Compound  Space group  Theory  Result
Fe2OF4  Amm2  r2SCAN+U  net magnetic moment 0.00 μB per atom
Ti₂Pt₃Ag  Pmma  r²SCAN  formation energy -0.76 eV per atom